{"formula": "trigonal Ti9Sn4C6", "sg": "P-3m1", "xc": "DFT (r2SCAN)", "enthalpy of formation [eV per atom]": -0.82}
{"formula": "hexagonal SmPd2Pb", "sg": "P6_3/mmc", "xc": "DFT (r2SCAN)", "shear elastic modulus [GPa]": 34, "E [GPa]": 93}
{"formula": "3C-AlN", "case": "(110) surface", "lab value": "AlN (P63mc): ionisation energy = 9.5 eV (air-exposed epitaxial film, unchanged after sputter and anneal, synchrotron ARUPS)", "xc": "DFT (r2SCAN)", "ionization potential [eV]": 5.81}
{"formula": "Fe5Ga2Si", "sg": "I4/mmm", "xc": "DFT (r2SCAN)", "net magnetic moment μ [μB per atom]": 0.00}
{"formula": "orthorhombic CaNdAlO4", "sg": "Cmmm", "xc": "hybrid DFT (HSE06)", "remark": "4f levels left out", "calculated band-gap energy [eV]": 4.77}
{"formula": "orthorhombic TaPt2", "sg": "Pnma", "case": "(102) surface", "xc": "DFT (r2SCAN)", "surface formation energy [J m-2]": 2.38}
{"formula": "HfZr4Ge3", "sg": "I4/mcm", "xc": "DFT (r2SCAN)", "shear elastic modulus [GPa]": 59, "E [GPa]": 153}
{"formula": "trigonal Sb2(PO4)2(P2O7)", "sg": "P-3", "xc": "r2SCAN+rVV10", "enthalpy of formation [eV per atom]": -2.02}
{"formula": "orthorhombic HoPd2Si", "sg": "Pnma", "case": "(101) surface", "xc": "DFT (r2SCAN)", "surface formation energy [J m-2]": 1.47}
{"formula": "Zr2GeO6", "sg": "C2/c", "xc": "DFT (r2SCAN)", "bulk modulus [GPa]": 205}
{"formula": "orthorhombic Ni4PtO6", "sg": "Fddd", "xc": "r2SCAN+U", "enthalpy of formation [eV per atom]": -1.03}
{"formula": "hexagonal PdIn", "sg": "P6/mmm", "xc": "DFT (r2SCAN)", "mass per unit volume [g/cm3]": 9.04, "energy relative to competing phases [meV atom⁻¹]": 20, "cohesive energy [eV per atom]": 3.80, "Fermi-level density of states [per eV per atom]": 0.40}
{"formula": "hexagonal Fe4GaSb", "sg": "P-62m", "xc": "DFT (r2SCAN)", "net magnetic moment μ [μB per atom]": 1.70}
{"formula": "rhombohedral Ru5Rh7", "sg": "R-3m", "xc": "DFT (r2SCAN)", "enthalpy of formation [eV per atom]": 0.01}
{"formula": "K2PbTi2O6", "sg": "I4/mmm", "xc": "r2SCAN+rVV10", "shear elastic modulus [GPa]": 39, "E [GPa]": 103}
{"formula": "orthorhombic Ca2Ta(PO4)3", "sg": "Fddd", "case": "ion: Mn2+", "xc": "r2SCAN+U, scaled to measurement", "Eem(Mn²⁺) from r²SCAN+U [eV]": 2.20}